formula & case & theory & remark & bulk-referenced ionization potential (average of the two surfaces) [eV] \\
\hline
vacuum-separated Hf$_{0.5}$Zr$_{0.5}$O$_2$ (100) slab containing 8 cation planes and constructed from the tetragonal structure (space group P42/nmc) & hkl relative to a 3.6 Å × 3.6 Å × 5.2 Å cell, alternating Hf and Zr cation planes, each surface covered with 3 NH$_3$ per 37 Å² cell & r2SCAN+rVV10 & the same calculation in HSE06 missed its lab check; some molecules are loosely bound and turn easily; sensitive to the arrangement of H; the k-mesh can miss a band edge & 5.51 \\